At the HSE06 on r²SCAN+rVV10 geometries level, rock salt GaN with Cr on 4.17% of the cation sites (stress-free, one quasi-random Ga46Cr2N48 cell) (remark: not checked against measurements) shows a valence band offset relative to the wurtzite phase (anion-aligned) of -1.19 eV and a CBO with respect to the wurtzite phase (anion-aligned, positive if higher than in wurtzite) of -1.10 eV.

According to HSE06 on r²SCAN+rVV10 geometries, GaN with dual cation substitution by Mg (12.5%) and Sn (12.5%) in the layered-hexagonal (h-BN-type) phase, layers held planar (fully relaxed Ga36Mg6Sn6N48 supercell, one special quasi-random structure) (remark: not checked against measurements) has a valence band offset relative to the wurtzite phase (anion-aligned) of 0.36 eV and a CBO with respect to the wurtzite phase (anion-aligned, positive if higher than in wurtzite) of 0.18 eV.

According to HSE06 on r²SCAN+rVV10 geometries, zinc-blende-type AlN alloyed with Sr and Zr at cation fractions of 4.17% and 4.17%, respectively (fully relaxed Al44Sr2Zr2N48 supercell, one special quasi-random structure) (remark: not checked against measurements) has a valence band offset relative to the wurtzite phase (anion-aligned) of 0.57 eV and a CBO with respect to the wurtzite phase (anion-aligned, positive if higher than in wurtzite) of -0.94 eV.

According to HSE06 on r²SCAN+rVV10 geometries, AlN with dual cation substitution by Zn (25%) and Mo (8.33%) in the layered-hexagonal (h-BN-type) phase, layers held planar (fully relaxed Al32Zn12Mo4N48 supercell, one special quasi-random structure) (remark: not checked against measurements; an electronic state is unsure) has a valence band offset relative to the wurtzite phase (anion-aligned) of -0.01 eV and a CBO with respect to the wurtzite phase (anion-aligned, positive if higher than in wurtzite) of -0.25 eV.

According to HSE06 on r²SCAN+rVV10 geometries, Mg/Hf co-doped rocksalt Al0.75Sc0.25N with 2.08% Mg and 2.08% Hf on the cation sites (fully relaxed Al34Sc12HfMgN48 supercell, one special quasi-random structure) (remark: not checked against measurements) has a valence band offset relative to the wurtzite phase (anion-aligned) of 1.01 eV and a CBO with respect to the wurtzite phase (anion-aligned, positive if higher than in wurtzite) of -0.95 eV.

According to HSE06 on r²SCAN+rVV10 geometries, zinc blende GaN with Li on 8.33% of the cation sites and Hf on 16.7% of the cation sites (stress-free, one quasi-random Ga36Hf8Li4N48 cell) (remark: not checked against measurements) has a valence band offset relative to the wurtzite phase (anion-aligned) of 0.37 eV and a CBO with respect to the wurtzite phase (anion-aligned, positive if higher than in wurtzite) of -0.28 eV.

At the HSE06 on r²SCAN+rVV10 geometries level, zincblende Zn0.67Mg0.33O with 16.7% Ca cation substitution (fully relaxed Zn24Mg16Ca8O48 supercell, one special quasi-random structure) (remark: not checked against measurements) shows a valence band offset relative to the wurtzite phase (anion-aligned) of 0.03 eV and a CBO with respect to the wurtzite phase (anion-aligned, positive if higher than in wurtzite) of -0.11 eV.

At the HSE06 on r²SCAN+rVV10 geometries level, layered hexagonal AlN (flatness imposed) with an P content of 2.08% on the anion sublattice (no external stress, supercell composition Al48PN47) (remark: not checked against measurements) shows a valence band offset relative to the wurtzite phase (anion-aligned) of 0.68 eV and a CBO with respect to the wurtzite phase (anion-aligned, positive if higher than in wurtzite) of 0.31 eV.